Simulation summary

| Crystal | Space group | Method | Cu-site bond length averaged over the 6 nearest neighbours [Å] |
|---|---|---|---|
| CuIn2Cl4 (copper indium chloride) | C2/m, #12 | r²SCAN+rVV10 | 2.671 |